First-principles data

When the reaction Ge-Ge + NH3 → Ge-NH2 + H-Ge of one molecule with one Ge-Ge bond in a-GeSe (at one 2.5 Å bond picked for a low transition state, with the attacked Ge bonded to 4 Ge, and the leaving Ge to 3 Se and 1 Ge at angles of 92°, 93° and 148° to the bond, in the product) is calculated with r²SCAN+rVV10 (remark: a learned potential made the glass; other bonds change too), the distance of the leaving Ge from the Ge under attack is 3.36 Å, the distance between the attacked Ge and the N of the molecule is 1.98 Å, the distance of the transferred hydrogen atom from the molecule's nitrogen atom is 2.55 Å and the internuclear distance r from the migrating H to the leaving-group Ge is 1.56 Å.